crystal	space group	system	functional	nearest-neighbor distance averaged over all atoms [angstrom]	film thickness (nucleus to nucleus) [angstrom]	shortest interatomic contact [angstrom]
Sc5InN6(010) slab	No. 12	film thickness 9.7 Å	PBE	2.128	7.976	2.110
PtNiSi2	Pmn21	(100) surface, 5.3 Å film	PBE	2.307	3.381	2.249
scheelite-type bismuth(III) arsenate(001) slab	-	film thickness 11.9 Å	PBE	1.852	10.70	1.713
Ga2Cu	Fm-3m	(110) surface, 4.1 Å film	PBEsol	2.505	2.147	2.505